Simulation summary

crystal, symmetry, case, functional, remark, result
ordered Sn₀.₁Ge₀.₆Si₀.₃, Cm, "As-on-Si substitution (As_{Si}) (site 1 of 3), 1-in-9 replacement", PBEsol, -, substitution energy E_sub 0.5 eV
MgTiSnO₅, Cmc2₁, -, LDA, -, average volume per atom 12 Å³/atom
IrPtGe2, Pmc21, "(010) surface, 12.5 Å film", PBEsol, doubtful: it includes the strain energy of another functional's geometry, surface energy γ 2.0 J/m²
ordered Zr₀.₅Ti₀.₅Si₂, F222, -, WC, -, calculated energy gap 0.0 eV